Simulation summary

transition-state theory with Eckart tunneling on CCSD(T)//ωB97X-D3(BJ) gives the gas-phase protolysis Hf(OH)2Cl2 + H2O → Hf(OH)3Cl + HCl (remark: the same calculation in ωB97M-V missed its lab check on rates; its basis overbinds saddles with such heavy atoms, so the barrier is probably too low) a log10 of the rate constant in cm³ molecule⁻¹ s⁻¹ (100 °C, high-pressure limit) of -16.5, a log10 of the rate constant in cm³ molecule⁻¹ s⁻¹ (200 °C, high-pressure limit) of -15.8, a log10 of the rate constant in cm³ molecule⁻¹ s⁻¹ (300 °C, high-pressure limit) of -15.3 and a log10 of the rate constant in cm³ molecule⁻¹ s⁻¹ (400 °C, high-pressure limit) of -14.9. transition-state theory with Eckart tunneling on r²SCAN-D4//ωB97X-D3(BJ) gives the abstraction reaction CH₃ + Hf(N(CH₃)₂)4 → Hf(CH₃NCH₂)(N(CH₃)₂)3 + CH₄ (gas phase) (remark: not checked against measurements) a log10 of the rate constant in cm³ molecule⁻¹ s⁻¹ (100 °C, high-pressure limit) of -14.6, a log10 of the rate constant in cm³ molecule⁻¹ s⁻¹ (200 °C, high-pressure limit) of -14.3, a log10 of the rate constant in cm³ molecule⁻¹ s⁻¹ (300 °C, high-pressure limit) of -14.0 and a log10 of the rate constant in cm³ molecule⁻¹ s⁻¹ (400 °C, high-pressure limit) of -13.7. transition-state theory with Eckart tunneling on r²SCAN-D4//ωB97X-D3(BJ) gives the gas-phase silylation Ru(C2H5)Cp(CO)2 + SiH2Cl2 → Ru(SiHCl2)Cp(CO)2 + C2H6 (remark: not checked against measurements; part of the path wasn't followed, so the barrier may be higher; a lower saddle may exist) a log10 of the rate constant in cm³ molecule⁻¹ s⁻¹ (100 °C, high-pressure limit) of -37.3, a log10 of the rate constant in cm³ molecule⁻¹ s⁻¹ (200 °C, high-pressure limit) of -32.7, a log10 of the rate constant in cm³ molecule⁻¹ s⁻¹ (300 °C, high-pressure limit) of -29.7 and a log10 of the rate constant in cm³ molecule⁻¹ s⁻¹ (400 °C, high-pressure limit) of -27.5. transition-state theory with Eckart tunneling on PW6B95-D3(BJ)//ωB97X-D3(BJ) gives the gas-phase reaction Si(CH3)3(NHSi(CH3)3) + Si(NH2)(OSiH3)3 → Si(CH3)3(NH2) + Si(CH3)3(NHSi(OSiH3)3) (second reactant: a molecular model of an amino group on oxide; surface modeled: silicon oxynitride) (remark: not checked against measurements) a log10 of the rate constant in cm³ molecule⁻¹ s⁻¹ (100 °C, high-pressure limit) of -32.5, a log10 of the rate constant in cm³ molecule⁻¹ s⁻¹ (200 °C, high-pressure limit) of -29.9, a log10 of the rate constant in cm³ molecule⁻¹ s⁻¹ (300 °C, high-pressure limit) of -28.2 and a log10 of the rate constant in cm³ molecule⁻¹ s⁻¹ (400 °C, high-pressure limit) of -26.9. transition-state theory with Eckart tunneling on CCSD(T)//ωB97X-D3(BJ) predicts that the gas-phase reaction Ti(OH)₂Cl₂ + H₂O → Ti(OH)₃Cl + HCl (remark: the same calculation in ωB97M-V missed its lab check on rates; its basis overbinds saddles with such heavy atoms, so the barrier is probably too low) has a log10 of the rate constant in cm³ molecule⁻¹ s⁻¹ (100 °C, high-pressure limit) of -18.1, a log10 of the rate constant in cm³ molecule⁻¹ s⁻¹ (200 °C, high-pressure limit) of -17.1, a log10 of the rate constant in cm³ molecule⁻¹ s⁻¹ (300 °C, high-pressure limit) of -16.5 and a log10 of the rate constant in cm³ molecule⁻¹ s⁻¹ (400 °C, high-pressure limit) of -16.0. transition-state theory with Eckart tunneling on r²SCAN-D4//ωB97X-D3(BJ) predicts that the gas-phase ligand exchange Ta((CH3)3CN)(N(CH3)2)3 + BH3 → TaH((CH3)3CN)(N(CH3)2)2 + BH2N(CH3)2 (remark: not checked against measurements; in ωB97M-V at 300 °C it's limited by collisions, so only an upper bound; overstated, as the saddle lies below the reactants) has a log10 of the rate constant in cm³ molecule⁻¹ s⁻¹ (100 °C, high-pressure limit) of -9.2, a log10 of the rate constant in cm³ molecule⁻¹ s⁻¹ (200 °C, high-pressure limit) of -9.2, a log10 of the rate constant in cm³ molecule⁻¹ s⁻¹ (300 °C, high-pressure limit) of -9.1 and a log10 of the rate constant in cm³ molecule⁻¹ s⁻¹ (400 °C, high-pressure limit) of -9.1. transition-state theory with Eckart tunneling on r²SCAN-D4//ωB97X-D3(BJ) predicts that the gas-phase addition MoO₂(acac)2 + N₂H₄ → MoO(NH₂NH)(acac)2(OH) (acac: acetylacetonate) (remark: not checked against measurements; part of the path wasn't followed, so the barrier may be higher; may be far slower at low pressure) has a log10 of the rate constant in cm³ molecule⁻¹ s⁻¹ (100 °C, high-pressure limit) of -26.1, a log10 of the rate constant in cm³ molecule⁻¹ s⁻¹ (200 °C, high-pressure limit) of -24.0, a log10 of the rate constant in cm³ molecule⁻¹ s⁻¹ (300 °C, high-pressure limit) of -22.4 and a log10 of the rate constant in cm³ molecule⁻¹ s⁻¹ (400 °C, high-pressure limit) of -21.3. transition-state theory with Eckart tunneling on PW6B95-D3(BJ)//ωB97X-D3(BJ) predicts that the gas-phase reaction SnCl₄ + CH₃SH → Sn(CH₃S)Cl₃ + HCl (remark: the same calculation in ωB97M-V missed its lab check on rates) has a log10 of the rate constant in cm³ molecule⁻¹ s⁻¹ (100 °C, high-pressure limit) of -20.8, a log10 of the rate constant in cm³ molecule⁻¹ s⁻¹ (200 °C, high-pressure limit) of -19.4, a log10 of the rate constant in cm³ molecule⁻¹ s⁻¹ (300 °C, high-pressure limit) of -18.4 and a log10 of the rate constant in cm³ molecule⁻¹ s⁻¹ (400 °C, high-pressure limit) of -17.7. transition-state theory with Eckart tunneling on PBE0-D3(BJ)//ωB97X-D3(BJ) predicts that the gas-phase ligand exchange Ni(CH2CHCH2)Cp + SiH2I2 → NiCpI + SiH2ICH2CHCH2 (remark: not checked against measurements; needs a change of spin, so may be far slower; another path, which needs no crossing of spins, may set the rate) has a log10 of the rate constant in cm³ molecule⁻¹ s⁻¹ (100 °C, triplet path, high-pressure limit) of -23.7, a log10 of the rate constant in cm³ molecule⁻¹ s⁻¹ (200 °C, triplet path, high-pressure limit) of -21.8, a log10 of the rate constant in cm³ molecule⁻¹ s⁻¹ (300 °C, triplet path, high-pressure limit) of -20.5 and a log10 of the rate constant in cm³ molecule⁻¹ s⁻¹ (400 °C, triplet path, high-pressure limit) of -19.6. transition-state theory with Eckart tunneling on ωB97M-V//ωB97X-D3(BJ) predicts that the gas-phase oxidative addition Ir(hfac)(CO)2 + SiH4 → IrH(SiH3)(hfac)(CO)2 (hfac: hexafluoroacetylacetonate) (remark: this method missed its lab check on rates; may be far slower at low pressure) has a log10 of the rate constant in cm³ molecule⁻¹ s⁻¹ (100 °C, high-pressure limit) of -20.6, a log10 of the rate constant in cm³ molecule⁻¹ s⁻¹ (200 °C, high-pressure limit) of -19.0, a log10 of the rate constant in cm³ molecule⁻¹ s⁻¹ (300 °C, high-pressure limit) of -18.0 and a log10 of the rate constant in cm³ molecule⁻¹ s⁻¹ (400 °C, high-pressure limit) of -17.2. transition-state theory with Eckart tunneling on PW6B95-D3(BJ)//ωB97X-D3(BJ) gives the gas-phase abstraction Si(CH3)3(N(CH3)2) + CF3 → Si(CH2)(CH3)2(N(CH3)2) + CHF3 a log10 of the rate constant in cm³ molecule⁻¹ s⁻¹ (100 °C, high-pressure limit) of -17.4, a log10 of the rate constant in cm³ molecule⁻¹ s⁻¹ (200 °C, high-pressure limit) of -16.9, a log10 of the rate constant in cm³ molecule⁻¹ s⁻¹ (300 °C, high-pressure limit) of -16.5 and a log10 of the rate constant in cm³ molecule⁻¹ s⁻¹ (400 °C, high-pressure limit) of -16.2. transition-state theory with Eckart tunneling on PW6B95-D3(BJ)//ωB97X-D3(BJ) gives the gas-phase oxidative-addition pathway from Rh(CH₂CHCH₂)(CO)₂ + HBr to RhH(CH₂CHCH₂)Br(CO)₂ (remark: the same calculation in ωB97M-V missed its lab check on rates; may be far slower at low pressure) a log10 of the rate constant in cm³ molecule⁻¹ s⁻¹ (100 °C, high-pressure limit) of -20.5, a log10 of the rate constant in cm³ molecule⁻¹ s⁻¹ (200 °C, high-pressure limit) of -19.0, a log10 of the rate constant in cm³ molecule⁻¹ s⁻¹ (300 °C, high-pressure limit) of -18.0 and a log10 of the rate constant in cm³ molecule⁻¹ s⁻¹ (400 °C, high-pressure limit) of -17.3.